crystal	space group	system	method	remark	result	measured
ZnInGaO4	R3m	Zr on In's site	HSE06 + a hydrogenic model with r²SCAN's band mass	less sure for a partly filled d or f shell; the host's gap may be too narrow; this method missed its lab check	transition level above valence band (+1/0) 3.01 eV; transition level below conduction band (+1/0) 0.03 eV	-
amorphous indium gallium oxide (In:Ga = 1:1 in atomic ratio) with interstitial oxygen	-	at a site where it rests at charge 0 as a peroxide ion, with O bonded to Ga at 1.92 Å, In at 2.27 Å, and O bonded to Ga at 1.91 Å, Ga at 2.05 Å	DFT (r2SCAN)	a learned potential made the glass; not checked against measurements, and a related check on crystals missed; one site in one model	transition level above valence band (0/-2) 1.07 eV	-
monoclinic hafnium dioxide	-	palladium-for-hafnium substitution, net spin 1 μB at charge +1 and 0 μB at charge 0	hybrid DFT (HSE06)	the host itself traps this carrier about as well	transition level above valence band (+1/0) 0.51 eV; transition level below conduction band (+1/0) 5.21 eV	-
zinc-blende gallium monophosphide	-	phosphorus self-interstitial, in its lowest form at each charge	hybrid DFT (HSE06)	not checked against measurements	transition level above valence band (+1/0) 1.19 eV; pressure coefficient of the transition level's height above the valence band (+1/0) -9 meV/GPa; pressure coefficient of the transition level's depth below the conduction band (+1/0) -11 meV/GPa	-
Cd_W point defect in suspended monolayer 2H-WSe₂	-	-	r²SCAN+rVV10 + SOC	such values missed their lab check	transition level above valence band (+1/0) -0.14 eV; transition level below conduction band (+1/0) 1.55 eV; transition level relative to the vacuum level (+1/0) -5.23 eV; transition level above valence band (0/-1) 0.68 eV; transition level below conduction band (0/-1) 0.73 eV; transition level relative to the vacuum level (0/-1) -4.41 eV	-
sellaite (magnesium difluoride)	-	interstitial silicon atom	r²SCAN with HSE06 band edges	a lower state may be missing; an unsure finite-size correction; the host's gap may be too narrow; the guest may have taken a host atom's site	transition level above valence band (+4/+2) 4.37 eV; transition level below conduction band (+4/+2) 5.09 eV; transition level above valence band (+2/+1) 6.42 eV; transition level below conduction band (+2/+1) 3.05 eV	-
4H-carborundum	-	sodium-for-carbon substitution, on the 2b site with 4 Si neighbours at a mean 1.88 Å	r²SCAN with HSE06 band edges	an unsure finite-size correction; the host's gap may be too narrow	transition level above valence band (+3/+2) 1.12 eV; transition level below conduction band (+3/+2) 2.02 eV	-
P on Se's site in free-standing monolayer 2H-MoSe2	-	-	r²SCAN+rVV10	such values missed their lab check	transition level above valence band (0/-1) 0.57 eV; transition level below conduction band (0/-1) 1.00 eV; transition level relative to the vacuum level (0/-1) -5.01 eV	-
zinc-blende AlP	F-43m	interstitial C	DD-RSH-CAM	a lower state may be missing; a charge may not be stable; this method missed its lab check	transition level above valence band (-1/-2) 2.29 eV; transition level below conduction band (-1/-2) 0.20 eV	-
an extra Al atom in amorphous GeO2	-	mean over cells' lowest sites	r²SCAN+rVV10 on r²SCAN geometries	not checked against measurements; a learned potential made the glass	transition level above valence band (+3/+1) 1.00 eV	-
amorphous indium zinc oxide (In:Zn = 1:3 in atomic ratio) with interstitial oxygen	-	at a site where it rests at charge 0 as a peroxide ion, with O bonded to Zn at 2.07 Å, In at 2.28 Å, In at 2.41 Å, and O bonded to Zn at 2.05 Å, Zn at 2.10 Å, In at 2.22 Å	hybrid DFT (HSE06)	a learned potential made the glass; not checked against measurements, and a related check on crystals missed; one site in one model; includes a lasting rearrangement of the glass	transition level above valence band (0/-2) 1.29 eV	-
oxygen interstitial defect in amorphous In-Ga-Zn oxide of metal composition In:Ga:Zn = 5:1:6	-	at a site where it rests at charge 0 as a peroxide ion, with O bonded to In at 2.24 Å, In at 2.31 Å, Zn at 2.42 Å, and O bonded to In at 2.20 Å, In at 2.31 Å, In at 2.35 Å	hybrid DFT (HSE06)	a learned potential made the glass; not checked against measurements, and a related check on crystals missed; one site in one model	transition level above valence band (0/-2) 1.57 eV	-
Pb substitutional at the Sn site of freestanding single-layer 1T-SnS₂	-	-	dielectric-dependent range-separated hybrid r²SCAN	the defect holds the carrier little better than the perfect sheet does; such values missed their lab check	transition level above valence band (+2/0) 0.55 eV; transition level below conduction band (+2/0) 3.03 eV; transition level relative to the vacuum level (+2/0) -7.47 eV	-
N on O's site in amorphous In-Ga-Zn oxide (In:Ga:Zn = 2:1:3)	-	at an O site originally bonded to In at 2.10 Å, In at 2.10 Å, Zn at 2.17 Å, In at 2.26 Å	DFT (r2SCAN)	a learned potential made the glass; not checked against measurements, and a related check on crystals missed; one site in one model	transition level above valence band (+1/-1) 0.85 eV	-
β-gallia	-	iridium-for-gallium substitution, on the 4i site with 6 O neighbours at a mean 2.00 Å	r²SCAN with HSE06 band edges	spin-orbit coupling matters here, and is left out; less sure for a partly filled d or f shell; the host's gap may be too narrow	transition level above valence band (+2/+1) 1.26 eV; transition level below conduction band (+2/+1) 2.93 eV; transition level above valence band (+1/0) 2.43 eV; transition level below conduction band (+1/0) 1.76 eV	Ga2O3 (C2/m): defect level below the conduction band 2.25 eV (single crystal, for Ir, deep donor, Ir3+/Ir4+, Ga(II) site, optical threshold, photoinduced IR absorption)
beta-trisilicon tetranitride	-	complex formed by a silicon antisite on the nitrogen site and the nitrogen vacancy, on the N site with 3 Si neighbours at a mean 1.74 Å and the N site with 3 Si neighbours at a mean 1.74 Å, net spin 1 μB at charge -1 and 0 μB at charge -2	DD-r²SCAN	one charge is never the lowest (negative U)	transition level above valence band (-1/-2) 4.31 eV; transition level below conduction band (-1/-2) 2.64 eV	-